Simulation summary

α-cristobalite SiO2(101) with 4.9 single silanols per nm², reaction Y-O-H* + Ti(OMe)4 → Y-O-Ti(OMe)3* + MeOH (next cycle's ligand exchange; following O-H* + YCp3 → O-Y(C5H5)2* + CpH and then O-Y(C5H5)2* + H2O → O-Y(C5H5)(OH)* + CpH and then O-Y(C5H5)(OH)* + H2O → O-Y(OH)2* + CpH; the grafted Y is bonded to three O and one OH of the surface), 1.63 nm² cell
functional: r2SCAN+rVV10
remark: not checked against measurements; a surface group had already gained or lost an atom, unlike in the equation; the reference surface relaxed to a lower form; the starting fragment isn't quite the equation's
ΔE$_{ads}$ of the pre-reaction complex (negative when bound): -2.40 eV
overall reaction energy ΔE (isolated reactants → isolated products): -1.08 eV
E$_{rxn}$ at the preferred site among those considered (non-interacting reactants to non-interacting products): -1.16 eV
energy change on going from infinitely separated reactants to surface-bound products, before any desorb: -1.69 eV
energy required to desorb the gaseous product: 0.61 eV

Ge(111) terminated with one H per outermost Ge atom, etch step (*Ge)GeH2F + H(g) → *Ge• + GeH3F(g) (H• breaking the last Ge-Ge back bond), surface unit cell of 1.25 nm²
functional: rev-vdW-DF2//r2SCAN+rVV10
remark: not checked against measurements
ΔE$_{ads}$ before reaction (negative if bound): -0.04 eV
overall reaction energy, separated reactants to separated products: -1.17 eV
E(adsorbed products) − E(separated reactants): -1.37 eV
energy change on desorption of the gaseous product: 0.21 eV

Si(100)-(2×1):H with one H per dimer atom, etch step (*Si)2(*SiH)SiH + H2O2(g) → (*Si)(*SiH)SiH(OH) + *Si(OH) (H2O2 breaking the Si-Si back bond; doped with P; P in place of a subsurface Si, two bonds from the site), 1.18 nm² supercell
functional: r2SCAN+rVV10
remark: not checked against measurements; a state is metallic, and so sensitive to the k-mesh
ΔE$_{ads}$ prior to reaction (< 0 when bound): -0.33 eV

bare β-Si3N4(0001), reaction AlMe3 → AlMe2* + Me* (dissociative adsorption), 1.50 nm² surface cell
functional: rev-vdW-DF2//r2SCAN+rVV10
remark: not checked against measurements
ΔE$_{ads}$ of the pre-reaction complex (negative when bound): -2.71 eV

hydroxylated α-Al$_{2}$O$_{3}$(0001) surface with 5.1 nm⁻² terminal and 5.1 nm⁻² bridging OH, reaction O-H* + Si2Cl6 → O-Si(SiCl3)Cl2* + HCl (first ligand exchange; SiCl3 = trichlorosilyl), 1.37 nm² surface cell
functional: HSE06-D3(BJ)//r2SCAN+rVV10
remark: not checked against measurements
ΔE$_{ads}$ of the pre-reaction complex (negative when bound): -0.68 eV
overall reaction energy ΔE (isolated reactants → isolated products): -0.96 eV
E$_{rxn}$ at the preferred site among those considered (non-interacting reactants to non-interacting products): -1.04 eV
energy change on going from infinitely separated reactants to surface-bound products, before any desorb: -1.22 eV
energy required to desorb the gaseous product: 0.26 eV

clean AlN(000-1)-(2×2) with Al adatoms, reaction PH3(g) → PH2* + H* (dissociative adsorption; PH2 goes to the Al adatom and H to the N rest atom) at an adatom and the nearest rest atom (bare Al and bare N), surface cell area 1.00 nm²
functional: HSE06-D3(BJ)//r2SCAN+rVV10
remark: not checked against measurements
adsorption energy of the reactant before it reacts (negative values mean binding): -1.32 eV
E$_{rxn}$ (product vs. separated reactants): -3.24 eV